reaction Co(cyclo[CCHCHCHCH])* → Co* + cyclo[CCHCHCHCH]* on Co/Si-terminated CoSi2(110) by optB88-vdW//rev-vdW-DF2 (remark: the same calculation in rev-vdW-DF2 missed its lab check; the saddle has no imaginary mode on a rigid slab) -> intrinsic activation energy of the surface step, from the adsorbed reactant 0.57 eV
m-phase Hf₀.₅Zr₀.₅O₂ (P21/c) containing lanthanum at 12.5% and molybdenum at 6.25% of all cations, stress-free, one quasi-random Hf13Zr13La4Mo2O64 cell by r2SCAN+rVV10 (remark: the monoclinic phase is strongly distorted) -> mean Bader charge on La atoms 2.16 e, mean Bader charge on Hf atoms 2.72 e, mean Bader charge on Zr atoms 2.68 e, mean Bader charge on Mo atoms 2.89 e, mean Bader charge on O atoms -1.32 e
amorphous ternary oxide containing gallium and zinc in a mole ratio of 1 to 2, O atom (bonded to 4 Zn; 3.21 Å from the defect) at an O vacancy (charge +2; the missing O was bonded to 1 Ga and 2 Zn; nearest metals Zn at 2.4 Å, Ga at 2.4 Å, Zn at 3.0 Å, Zn at 3.2 Å and Zn at 3.5 Å) by HSE06 on r2SCAN geometries (remark: such values missed their lab check; a learned potential made the glass) -> ¹⁷O C_Q 2.92 MHz
HfF₄ surface with (100) orientation, ligand transfer F* + AlCl(CH3)2 → Cl* + AlF(CH3)2, which hands Cl to a top Hf atom (originally bonded to 6 F; already with 1 Cl in place of as many F), 1.52 nm² cell by r2SCAN+rVV10 (remark: not checked against measurements) -> E_ads before reaction (negative = bound) -1.84 eV, energy of reaction between the separated reactants and the separated products 0.32 eV, energy change from the separated reactants to the products as adsorbed, desorption not included -1.36 eV, E_des(product) 1.67 eV
Si2N2O (space group Cmc21), Al on Si's site next to O on N's site, charge +1, spin 1/2, about C1 symmetry, nucleus: N with 2 Si at 1.76 to 1.78 Å and 1 Al at 1.90 Å, with the most spin by PBEsol on HSE06 geometries -> isotropic part of the nitrogen-14 hyperfine tensor 9.46 MHz, dipolar hyperfine coupling T of ¹⁴N (A∥ = A_iso + 2T) 19.2 MHz, ¹⁴N nuclear quadrupole coupling constant 1.36 MHz, local spin population from Voronoi analysis 0.414 electrons
CoCp2 adsorbed on α-cristobalite SiO2(101) with 4.9 F per nm², coverage 0.61 per nm², intact by r2SCAN+rVV10 -> net atoms-in-molecules (Bader) charge on the adsorbate 0.03 e, vacuum level shift upon adsorption -0.16 eV, absolute net spin population of the adsorbate from Hirshfeld analysis 0.97 Bohr magnetons
amorphous In-Ga-Zn oxide (In:Ga:Zn = 3:1:1), O atom (neighbours Ga at 1.87 Å (which has 4 O), In at 2.04 Å (5 O), In at 2.04 Å (4 O); 2.4 Å from the defect) at an O vacancy holding one H (charge +1; as H on metal; the missing O was bonded to 4 In; nearest metals In at 2.1 Å, In at 2.3 Å, In at 2.3 Å, In at 2.5 Å and In at 3.1 Å) by r2SCAN ΔSCF (remark: not checked against measurements; a learned potential made the glass; without the cell's charged background, about 0.2 eV higher per unit of positive charge) -> O 1s BE shift vs. mean O BE of the defect-free film 0.37 eV
the reaction CH2CCN* → CH2CC* + N* on Al/Cu-terminated θ-CuAl2(101) by harmonic transition-state theory on RPBE//rev-vdW-DF2 (remark: the surface itself rearranges) -> log10(k_rev/s⁻¹) at 300 °C, per site at unit coverages 0.2
amorphous In-Ga-Zn oxide (In:Ga:Zn = 1:3:2), O atom (bonded to 3 Ga at 1.86 to 1.94 Å), defect-free, quenched sample 6 by r2SCAN meta-GGA (remark: such values missed their lab check; a learned potential made the glass) -> ¹⁷O C_Q 4.58 MHz, asymmetry parameter of the nuclear quadrupole interaction 0.52
Co (space group P63/mmc), triangular 15-atom Co island on the (0001) surface, unreconstructed, one layer high on the crystal's own sites, 6×6 cell, bounded by B steps (triangular microfacets) by DFT (PBEsol) -> WF 4.52 eV
undercoordinated As with two Ga neighbours and one As neighbour near the Al₂O₃/GaAs(001) interface with an As-terminated GaAs, 1.6 Å into the GaAs from interface 2, the lower As-terminated (001) face of GaAs against Al2O3, total charge 0, reaction: As-H + H′2 → As-H′ + HH′ by r2SCAN meta-GGA (remark: one path at one site in one model; an end point may not be fully relaxed; more than one step, with one saddle converged; the path dips below its end; only H's modes are counted; not checked against measurements) -> ZPE correction to the forward barrier (H) -0.097 eV, zero-point correction to the forward migration or reaction barrier for ²H -0.068 eV, ΔZPE‡_rev (H) -0.097 eV, change in reverse barrier height due to zero-point energy, D case -0.069 eV, change in reaction energy due to zero-point energy, for hydrogen 0.001 eV, zero-point energy contribution to ΔE of reaction, with deuterium 0.000 eV
atomic H adsorbed on Si-terminated TaSi2(10-12) precovered with 15.7 H per nm², 1.53 nm² cell by rev-vdW-DF2 (remark: the surface itself rearranges; the layer has a lower arrangement that the search missed; the search may have missed a lower arrangement of the layer) -> shortest H–Si bond length between adsorbate and surface 1.64 angstrom, shortest H–Ta bond length between adsorbate and surface 1.88 angstrom
As1 Ga1 (space group F4̄3m, no. 216), Cu substituting for Ga at the Ga core of an intrinsic (vacancy-type) Frank partial, Burgers vector 1/3⟨111⟩, line along ⟨110⟩, fault plane (111), lowest core structure found, one defect per 16.0 Å of line by r2SCAN meta-GGA (remark: not checked against measurements) -> (0/-2) transition level above the bulk valence band maximum for the defect at the dislocation core 0.61 eV, ε(+1/0) − E_VBM in the bulk 0.01 eV, ε(0/-1) − E_VBM in the bulk 0.12 eV, ε(-1/-2) − E_VBM in the bulk 0.40 eV
interstitial O atom in the vicinity of the a-Al₂O₃/a-InGaZnO₄ interface, 1.5 Å into the amorphous InGaZnO4 from interface 2, bonded to 1 In + 2 O at charge +2, bonded to 1 Al + 1 Ga + 1 In + 1 Zn at charge -2 by HSE06 hybrid DFT (remark: one site in one model; a metastable level; this method missed its lab check; includes rebonding) -> vertical transition level relative to the a-InGaZnO₄ valence band maximum, q = +1 → 0 3.29 eV, reorganization energy in the final charge state, q = +1 → 0 1.68 eV, vertical transition level relative to the a-InGaZnO₄ valence band maximum, q = 0 → +1 0.23 eV, reorganization energy in the final charge state, q = 0 → +1 1.37 eV, configuration coordinate displacement ΔQ for the +1/0 transition 8.4 amu^½ Å
the gas-phase protolysis RhCl3 + CH3CH(CH3)OH → Rh(CH3CH(CH3)O)Cl2 + HCl by ωB97X-D3(BJ) (remark: a ground state's spin is unsure) -> 298 K reaction entropy at 1 bar -35.2 J/(mol K), ZPE contribution to the enthalpy of reaction -9.7 kJ/mol
layered hexagonal (held flat) GaN with Mg on 8.33% of the cation sites and Ti on 8.33% of the cation sites, clamped to the wurtzite phase's (0001) plane at -2% biaxial strain, one quasi-random Ga40Mg4Ti4N48 cell by r2SCAN+rVV10 -> effective coordination number of gallium 3.1, mean bond length of gallium atoms 1.822 angstrom, effective coordination number of magnesium 3.4, mean bond length of magnesium atoms 1.932 angstrom, effective coordination number of titanium 3.5, mean bond length of titanium atoms 1.861 angstrom